trigonal SnHgSe3 [#156], sheet, 3 layers
functional: PBEsol+D3
remark: doubtful
work function: 5.93 eV

tetragonal Pb2ZrTiO6 (PZT 50/50) [#107], F on the O site (site 2 of 3), 8.33% F
functional: DFT-PBEsol
remark: doubtful
total magnetic moment per cell: 0.500 μ_B
maximum spin magnetic moment on a single atom: 0.159 μ_B

IrSn2 [Fm-3m], (111) surface, 3.7 Å film
functional: DFT-PBEsol
work function: 4.33 eV

rhombohedral CrBO3 (chromium borate) [#167], Sn on the Cr site, 1 in 8
functional: PBE+U
total magnetic moment per cell: 22 μ_B
maximum spin magnetic moment on a single atom: 3.189 μ_B

trigonal CdPb2S2Se [#156], neutral antisite S on the Se sublattice, 24-atom cell, from the pure elements
functional: DFT-PBE
remark: doubtful: it includes the strain energy of another functional's geometry
E_f: -0.17 eV

orthorhombic Sn2S3Se [#31], sheet, 2 layers
functional: DFT (LDA)
theoretical minimum direct energy gap: 0.907 eV

Hg2Zn3S4Se [R3m]
functional: DFT-PBEsol
E_f: -0.52 eV per atom

TiMo2SnS8 [C2/m]
functional: DFT (LDA)
D(E) averaged from about 0.4 eV below to about 0.4 eV above E_F: 0.503 states/eV per atom

Hf2ZrSnO8 [Immm]
functional: DFT-PBE
E_f: -2.98 eV per atom

orthorhombic Ta2O5 (tantalum pentoxide) [#65], (010)-oriented surface, 19.5 Å film
functional: RPBE
remark: doubtful: it includes the strain energy of another functional's geometry
E_surf: 0.39 J/m²

tetragonal ZnMgO2 [#123]
functional: DFT-PBEsol
remark: doubtful: it includes the strain energy of another functional's geometry
E_f: -2.08 eV per atom

orthorhombic MgGeN2 [Pna21]
functional: DFT-PBE
E_f: -0.55 eV per atom

trigonal ZnHgCdS3 [#156]
functional: DFT-PBE
a-axis length: 4.086 Å
unit-cell edge length c: 10.08 Å

trigonal SiSn [#156]
functional: AM05
remark: doubtful
D(E) averaged from about 0.4 eV below to about 0.4 eV above E_F: 0.149 states/eV per atom

cinnabar mercury telluride(10-10) surface [#152], 14.9 Å film
functional: HSE06@PBE
conduction band minimum below the vacuum level: 4.15 eV
lab value: HgTe (F-43m): electron affinity = 5.5 eV

rhombohedral YAlO3 (yttrium orthoaluminate) [#167], (11-20)-oriented surface, 10.6 Å film
functional: DFT-PBE
E_surf: 1.23 J/m²

rhombohedral ZrSi5C6 [#146], neutral antisite Si on the C sublattice (site 2 of 4), 24-atom cell, from the pure elements
functional: PET-OMat-S (machine-learned potential)
E_f: 2.82 eV

trigonal AlCo2Si2(0001) surface [#164], 18.5 Å film
functional: DFT-PBE
D(E) averaged from about 0.2 eV below to about 0.2 eV above E_F: 0.283 states/eV per atom

TiRuNiAl [P4mm]
functional: DFT (LDA)
D(E) averaged from about 0.2 eV below to about 0.2 eV above E_F: 0.385 states/eV per atom
average Fermi velocity: 3.800 10⁵ m/s

hexagonal NbC (niobium carbide) [#194]
functional: SCAN
theoretical VBM–CBM gap: 0.00 eV
lab value: NbC (NaCl type, Fm-3m): band gap = 0 eV (a metal, no gap)

Ge3Si5 [Amm2], neutral Si interstitial, under +4.5% of biaxial strain in the (001) plane, 32-atom cell, Ge-rich
functional: DFT-PBEsol
remark: doubtful
E_f: 2.56 eV

rhombohedral Al2CS [#160], neutral S-site vacancy, under -2% of biaxial strain in the (0001) plane (on the ordered crystal's own axes), 28-atom cell, from the pure elements
functional: DFT-PBE
E_f: 2.82 eV

Li3Ag [P63/mmc], Pd substituting for Ag, 25% Pd
functional: DFT-PBEsol
D(E) averaged from about 0.4 eV below to about 0.4 eV above E_F: 0.353 states/eV per atom

zinc-blende titanium carbide [#216], N on the C site, 25% N
functional: DFT-PBEsol
theoretical widest band gap in the vicinity of the Fermi level: 0.315 eV
theoretical E_LUMO − E_HOMO: 0.000 eV